First-principles data

1. t-HfO$_2$ (100) slab in vacuum (P42/nmc, 8 cation layers), bare surfaces, 1 × 2 lateral supercell, indices for lattice parameters 3.6, 3.6 and 5.2 Å: r2SCAN+rVV10 (remark: not checked against measurements) energy of the crystal that it was cut from relative to the bulk monoclinic (P21/c) phase 127.8 meV per cation
2. freestanding (011)-oriented ZrO$_2$ thin film 8 cation layers thick, cut from the ferroelectric orthorhombic Pca2_1 phase, polar axis [001], HCl-covered surfaces (3 HCl/38 Å² each): one-shot HSE06 on r2SCAN+rVV10 orbitals and geometries (remark: not checked against measurements) energy of the crystal that it was cut from relative to the bulk monoclinic (P21/c) phase 62.4 meV per cation
3. t-Hf$_{0.5}$Zr$_{0.5}$O$_2$ (100) slab in vacuum (P42/nmc, 8 cation layers), indexed with a = 3.6 Å, b = 3.6 Å, c = 5.2 Å, Hf and Zr on alternating planes, each surface with 2 × (2 F in place of one O) per 37 Å²: r2SCAN on r2SCAN+rVV10 geometries (remark: not checked against measurements) energy of the crystal that it was cut from relative to the bulk monoclinic (P21/c) phase 113.7 meV per cation